The (11-20) surface of rhombohedral scandium niobium nickel germanide (ScNbNi2Ge2) (space group R3m) (without spin polarization) was studied in r²SCAN, where its γ_surf equals 2.21 J/m².

Within r²SCAN, the (001) surface of Sr2OSe (space group Pmmn) is found to have a γ_surf of 0.41 J/m².

The (100) surface of monoclinic zinc hafnium oxide (Zn2HfO4) (space group C2/m) was studied in r²SCAN, where its γ_surf equals 0.60 J/m².

Within r2SCAN+rVV10, the (010) surface of monoclinic zirconium tantalum oxide (ZrTaO4) (space group P2_1/c) is found to have a γ_surf of 1.16 J/m².

The (131) surface of orthorhombic thallium praseodymium oxide (TlPr3O6) (space group Cmc2_1) was studied in r²SCAN, where its γ_surf equals 1.05 J/m².

The (11-23) surface of rhombohedral scandium chromium oxide (Sc3CrO6) (space group R-3) was studied in r²SCAN (remark: may be polar), where its γ_surf equals 1.60 J/m².

The (10-11) surface of trigonal praseodymium aluminum silicide (PrAl2Si2) (space group P-3m1) was studied in r2SCAN+rVV10, where its γ_surf equals 0.96 J/m².

Within r2SCAN+rVV10, the (20-21) surface of hexagonal Bi3OTe3 (space group P6_3/m) is found to have a γ_surf of 0.37 J/m².

Within r²SCAN, the (10-2) surface of monoclinic ZnLi2GeO4 (space group Pc) is found to have a γ_surf of 1.14 J/m².

The (112) surface of orthorhombic Mg7SiN6 (space group Ibam) was studied in r²SCAN, where its γ_surf equals 1.54 J/m².

The (110) surface of Ni16Sc6Si7 G-phase was studied in r²SCAN, where its γ_surf equals 2.00 J/m².

The (100) surface of monoclinic lanthanum vanadium nitride (LaVN3) (space group C2/m) was studied in r²SCAN (remark: may be polar), where its γ_surf equals 0.55 J/m².

Within r2SCAN+rVV10, the (0001) surface of Pb2Bi2Se5 (space group P-3m1) is found to have a γ_surf of 0.15 J/m².

The (0001) surface of RbPrO2 (space group R-3m) was studied in r²SCAN, where its γ_surf equals 0.56 J/m².

Within r2SCAN+rVV10, the (110) surface of monoclinic ordered CuInTe1.5S0.5 (space group C2) is found to have a γ_surf of 0.50 J/m².

The (001) surface of triclinic barium ruthenium oxide (Ba2Ru7O18) (space group P-1) was studied in r²SCAN, where its γ_surf equals 0.98 J/m².

Within r²SCAN, the (213) surface of tetragonal sodium erbium molybdenum oxide (NaErMo2O8) (space group I-4) is found to have a γ_surf of 0.71 J/m².

Within r2SCAN+rVV10, the (10-2) surface of Ag2ZnSiS4 (space group Pc) is found to have a γ_surf of 0.59 J/m².

Within r²SCAN, the (11-1) surface of monoclinic titanium tantalum boride (TiTa3B4) (space group Cm) is found to have a γ_surf of 3.50 J/m².

Within r²SCAN, the (001) surface of Ba2MnTe3 (space group Pnma) is found to have a γ_surf of 0.37 J/m².

The (10-11) surface of rhombohedral intermetallic GaSn2Bi (space group R3m) was studied in r2SCAN+rVV10, where its γ_surf equals 0.75 J/m².

Within r²SCAN, the (20-1) surface of monoclinic ordered In0.5Ga1.5O3 (space group Cm) is found to have a γ_surf of 0.90 J/m².

The (212) surface of tetragonal intermetallic Ti2Ni2In (space group P4_2/mnm) (without spin polarization) was studied in r²SCAN, where its γ_surf equals 1.93 J/m².

The (530) surface of orthorhombic ordered Mg0.4Cd0.2Zn0.4S (space group Cmc2_1) was studied in r²SCAN, where its γ_surf equals 0.54 J/m².